| Formula | Space group | System | Method | Remark | E_f [eV] |
|---|---|---|---|---|---|
| ordered MoS1.25Se0.75 | P3m1 | neutral V_{S} defect (site 5 of 5), pure-element reservoirs, 36-atom supercell | PBE+D3(BJ) | - | 3.39 |
| vacancy-ordered double perovskite Cs2MoCl6 | - | neutral Cs_{i} defect, pure-element reservoirs, 36-atom supercell | GGA-PBE | - | -1.74 |
| graphite (C) | P63/mmc | neutral C vacancy (site 2 of 2), under +3% of biaxial strain in the (0001) plane, 48-atom cell, from the pure elements | SCC-DFTB+LJ (tight binding) | doubtful: it includes the strain energy of another functional's geometry | 8.30 |
| HfZrNb2O8 | Pmm2 | neutral V_{Nb} defect, pure-element reservoirs, 24-atom supercell | SevenNet-l3i5 (machine-learned potential) | - | 2.87 |